rutile SnO2, Mn on the Sn site (Mn_Sn), uncharged, 3 unpaired e⁻
functional: DFT (r2SCAN)
distance of the manganese atom from its nominal lattice position: 0.00 Å